Calculated properties

Task: estimate the WC result for Ca2Zn2O2SeTe (No. 156) (remark: doubtful: it includes the strain energy of another functional's geometry).
Answer: formation energy per atom -1.72 eV/atom

Q: What does HSE give for NbTiSi (No. 139)?
A: The formation energy per atom is -0.70 eV/atom.

Q: What does HSE give for HfNb2Mo5 (No. 139)?
A: The formation energy per atom is -0.04 eV/atom.

Q: What does GGA-PBEsol give for Ti3CoIr2Al6 (No. 65) (remark: doubtful: it relaxed to a cell whose proportions differ from the given one's by over 8%)?
A: The formation energy per atom is -0.60 eV/atom.

Task: estimate the GGA-PBEsol result for Ga3AlSbP3 (No. 6).
Answer: formation energy per atom -0.32 eV/atom

Task: estimate the MS1 result for NaGaSnO4 (No. 82).
Answer: formation energy per atom -1.74 eV/atom

Q: What does HSE give for TiPd2Zn (P4/mmm) (remark: doubtful: it includes the strain energy of another functional's geometry)?
A: The formation energy per atom is -0.67 eV/atom.

Task: estimate the DFT-LDA result for TiZnBi (No. 139) (remark: doubtful: it includes the strain energy of another functional's geometry).
Answer: formation energy per atom -0.20 eV/atom

Task: estimate the r2SCAN+rVV10 result for CdHg4Se2Te3 (No. 119).
Answer: formation energy per atom -0.24 eV/atom

Q: What does r²SCAN give for Ga3AlP2As2 (No. 42)?
A: The formation energy per atom is -0.53 eV/atom.

Q: What does PET-OMAD-S (machine-learned potential) give for CaMgSi (P4/nmm)?
A: The formation energy per atom is -0.44 eV/atom.

Q: What does PET-OMat-S (machine-learned potential) give for YInSc2Te2 (No. 99)?
A: The formation energy per atom is -0.62 eV/atom.

Q: What does DFT-LDA give for Hg3ZnSeS2Te (Cm) (remark: doubtful: it includes the strain energy of another functional's geometry)?
A: The formation energy per atom is -0.27 eV/atom.

Q: What does TM give for InGaNAs (Pm) (remark: doubtful: it includes the strain energy of another functional's geometry)?
A: The formation energy per atom is 0.05 eV/atom.

Task: estimate the optB88-vdW result for SnGeTiO6 (No. 149).
Answer: formation energy per atom -2.31 eV/atom

Q: What does DFT-LDA give for HfZrPd2 (No. 47)?
A: The formation energy per atom is -0.67 eV/atom.

Task: estimate the r²SCAN result for LiGaO2 (I-42d).
Answer: formation energy per atom -2.24 eV/atom

Q: What does DFT-LDA give for AgBS2 (I-42d)?
A: The formation energy per atom is -0.36 eV/atom.

Task: estimate the MS0 result for Li4AuNI2 (No. 71).
Answer: formation energy per atom -0.82 eV/atom

Task: estimate the r²SCAN result for Zn2PBr (No. 122).
Answer: formation energy per atom -0.61 eV/atom

Task: estimate the DFT-LDA result for SnZr2Se3Te3 (Cm) (remark: doubtful: it includes the strain energy of another functional's geometry).
Answer: formation energy per atom -0.78 eV/atom

Task: estimate the PET-OMat-S (machine-learned potential) result for CdInBiTe (No. 160).
Answer: formation energy per atom -0.20 eV/atom

Q: What does GGA-PBEsol give for SnGeO4 (No. 113)?
A: The formation energy per atom is -1.71 eV/atom.

Task: estimate the LAK result for LaSi2NbO8 (No. 119) (remark: doubtful: it includes the strain energy of another functional's geometry).
Answer: formation energy per atom -3.06 eV/atom